First-principles data

Calculations on carbon substituted for silicon at the (011) twin boundary in MnP-structured NiSi (solute coverage of 1.51 nm⁻²) with PBEsol (remark: not checked against measurements) yield a segregation energy from the same sort of site in bulk NiSi (negative if bound) (most stable site) of -0.37 eV.